| compound | symmetry | system | functional | remark | result | lab value |
|---|---|---|---|---|---|---|
| ZrRu6P4 | P-6m2 | - | DFT-r2SCAN | - | ρ 9.08 g/cm³; signed distance to the hull of all other phases (positive above) 13 meV per atom; cohesive energy 5.96 eV/atom; electronic density of states at the Fermi level N(E_F) 0.36 per eV per atom | - |
| Sc2InO | P63/mmc | (10-11) facet | DFT-r2SCAN | - | specific surface energy 1.11 J/m^2 | - |
| Ti10Sn3Sb3 | P-62m | - | DFT-PBEsol | - | ρ 6.77 g/cm³; signed distance to the hull of all other phases (positive above) 16 meV per atom; electronic density of states at the Fermi level N(E_F) 1.01 per eV per atom | - |
| KDy(CO3)2 | C2/c | - | the Bethe-Salpeter equation for an X-ray absorption spectrum (on r²SCAN's bands) | at one of O's 3 sites | BSE-calculated cross-section σ at the first peak of the oxygen K-edge NEXAFS spectrum 1.48 Mb | - |
| CaRuO4 | P-1 | - | DFT-r2SCAN | - | ρ 4.45 g/cm³; signed distance to the hull of all other phases (positive above) 14 meV per atom; cohesive energy 5.10 eV/atom | - |
| V2WCr | Immm | - | DFT-PBEsol | - | net spin moment 0.00 Bohr magnetons per atom | - |
| ScTi4N5 | C2/m | - | DFT-r2SCAN | - | shear modulus G 192 GPa; E-modulus 468 GPa | - |
| TiGeO4 | Cmmm | - | DFT-HSE06 | - | calculated smallest direct gap 2.90 eV | - |
| Pr3Pd4Ge4 | Immm | (112) facet | DFT-r2SCAN | - | specific surface energy 1.19 J/m^2 | - |
| NaCd2 | P6/mmm | - | r²SCAN+rVV10 | - | net spin moment 0.00 Bohr magnetons per atom | - |
| FeSi-type RuGe | - | (100) facet | DFT-PBEsol | - | specific surface energy 1.91 J/m^2 | - |
| Hf | P6/mmm | - | the bands' velocities (r²SCAN, with PBEsol's spin-orbit correction) | - | plasma frequency (r2SCAN, with any SOC correction) 3.24 eV | - |
| Gd3YO6 | R-3 | - | DFT-r2SCAN | without scattering by spins | κ_L along a at 300 K (BTE, r2SCAN) 10.44 W/(m K); lattice thermal cond. κ_latt ∥ b (T = 300 K, r2SCAN, Boltzmann eq.) 10.44 W/(m K); κ_ph ∥ c (300 K, BTE, r2SCAN) 9.52 W/(m K); Tr(κ_L)/3 of the isotopically pure material at 300 K (BTE, r2SCAN functional) 10.19 W/(m K); r2SCAN-BTE phonon thermal conductivity at 300 K, maximised over all directions 10.44 W/(m K) | - |
| MgHg2Te3 | Cc | - | perturbation theory (r²SCAN) | - | AMSET input high-frequency relative permittivity 9.3 | - |
| stannite CuZn2GaSe4 | I-42m | temperature: 300 | DFT-PBEsol | - | lattice thermal conductivity along the most conductive direction at 300 K from the Boltzmann transport equation with PBEsol 11.02 W/(m K); PBEsol-BTE mean phonon thermal conductivity at 300 K neglecting phonon-isotope scattering 10.98 W/(m K); 4ph share of the total scattering rate of heat-carrying phonons in a PBEsol phonon BTE calculation at 300 K 14.8 %; MFP above which phonons contribute half of κ_L at 300 K from the Boltzmann transport equation with PBEsol 187.6 nm; PBEsol lattice thermal conductivity κ_a at T = 300 K from the Peierls–Boltzmann equation 10.63 W/(m K); BTE-calculated LTC parallel to the b axis at 300 K using the PBEsol functional 10.63 W/(m K) | - |
| CaLaFeSnO6 | P21 | - | r²SCAN+U | - | ρ 6.00 g/cm³; signed distance to the hull of all other phases (positive above) 30 meV per atom | - |
| ZnSe | P6222 | - | AMSET without the carriers' screening of phonons (r²SCAN's bands fitted to HSE06's, with spin-orbit coupling) | - | electron mobility at 600 K (AMSET) 164 cm² V⁻¹ s⁻¹; peak n-type thermoelectric power factor S²σ at 600 K from AMSET 4.4 μW/(cm K²); Seebeck coefficient calculated with AMSET at 600 K and an electron concentration of 10¹⁹ cm⁻³ -140 uV/K; zT_max (n-type, 600 K, assumed κ_lat) 0.21; μ_e (AMSET, 600 K, second-best axis) 159 cm² V⁻¹ s⁻¹; polar optical phonon scattering rate of electrons in the pure crystal at 600 K 81.9 per ps | - |
| La7Nb3W4O30 | P-1 | - | DFT-HSE06 | - | heat of formation -3.01 eV/atom | - |
| LaSe2 | P21/c | temperature: 300 | Boltzmann equation in the hybrid HSE06 | - | direction-averaged lattice thermal conductivity κ_lat at 300 K from the HSE06 phonon BTE 2.32 W/(m K); phonon thermal conductivity κ_ph in the direction where it is lowest, from the Boltzmann equation with HSE06 at 300 K 2.08 W/(m K); anisotropy factor κ_lat(max)/κ_lat(min) at T = 300 K from the BTE with the HSE06 hybrid functional 1.17; average fractional linewidth Γ/ω at T = 300 K from the HSE06 phonon BTE 1.51 %; relative coherence contribution to the lattice thermal conductivity at 300 K (BTE, HSE06) 6.97 % | - |
| CaNbO3 | Pnma | - | r²SCAN with the coupling to phonons | - | γ (r2SCAN) 5.08 mJ/(mol K²) | - |
| MoRe3 | Fm-3m | - | DFT-r2SCAN | - | net spin moment 0.00 Bohr magnetons per atom | - |
| LaCu3Al2 | Cmmm | - | DFT-r2SCAN | - | width of the hyperbolic energy window 0.00 eV; C*_ab 1; color coordinate L* 78.9; a* (redness/greenness) 0.00; color coordinate b* -1; lowest of the three principal plasma energies 4.63 eV | - |
| MgZnSi2P4 | I-4 | - | DFT-r2SCAN | - | κ_L along a at 300 K (BTE, r2SCAN) 19.44 W/(m K); lattice thermal cond. κ_latt ∥ b (T = 300 K, r2SCAN, Boltzmann eq.) 19.44 W/(m K); κ_ph ∥ c (300 K, BTE, r2SCAN) 19.56 W/(m K); MFP below which phonons contribute 50% of κ_lat at 300 K (r²SCAN, BTE) 327.1 nm; Tr(κ_L)/3 of the isotopically pure material at 300 K (BTE, r2SCAN functional) 20.10 W/(m K); 4ph scattering rate Γ_4ph normalised by the total rate for heat-carrying modes at 300 K (BTE with r2SCAN force constants) 5.5 % | - |
| Ca3ZnO4 | P4/mmm | - | r²SCANh | - | net spin moment 0.00 Bohr magnetons per atom | - |
| Cu6Mn9O20 | C2/m | - | r²SCAN+U | - | volume per atom 10.4 Å³/atom | - |
| CrOF | Pmn21 | - | r²SCAN+U | - | ρ 4.57 g/cm³; signed distance to the hull of all other phases (positive above) 86 meV per atom | - |
| Th4ZnGa3 | Imm2 | (001) facet | DFT-r2SCAN | - | specific surface energy 0.97 J/m^2 | - |
| Pd4Al | P213 | - | DFT-r2SCAN | - | net spin moment 0.00 Bohr magnetons per atom | - |
| Cs2Zn3S4 | Ibam | - | DFT-r2SCAN | - | ρ 4.23 g/cm³; signed distance to the hull of all other phases (positive above) -35 meV per atom; cohesive energy 3.13 eV/atom | density = 4.22 g/cm³ (Cs2Mn3S4 type, directly measured density) |
| Th2IrAu | Fm-3m | - | DFT-r2SCAN | - | net spin moment 0.00 Bohr magnetons per atom | - |
| Cu2HgIn2S5 | Cm | - | DFT-r2SCAN | - | MFP below which phonons contribute 50% of κ_lat at 300 K (r²SCAN, BTE) 14.4 nm; 4ph scattering rate Γ_4ph normalised by the total rate for heat-carrying modes at 300 K (BTE with r2SCAN force constants) 31.0 % | - |
| Nd5Sb3 | P63/mcm | - | r²SCAN+rVV10 | 4f moments left out | net spin moment 0.00 Bohr magnetons per atom | - |